Simulation summary

When body-centered cubic argon is calculated with TASK (remark: doubtful), the hole mass (harmonic mean over directions) is 4.352 m_e.